am-InGaZnO4 with a surface OH concentration of 6.9 per nm², surface Zn atom (bonded to 4 O; 1.9 Å below the adsorbate-free surface's top heavy atom) beside reacted TaCl5 (split into Cl4Ta (on In and O) and Cl (on Ga)), at a coverage of 0.86/nm² / HSE06 ΔSCF on r2SCAN+rVV10 geometries (remark: its lab check passed, but had no case like this; one small patch, and a learned potential made the glass; the surface is metastable, as it has a lower form; other products may be lower) / XPS chemical shift of Zn 2p3/2 from the substrate component: 0.35 eV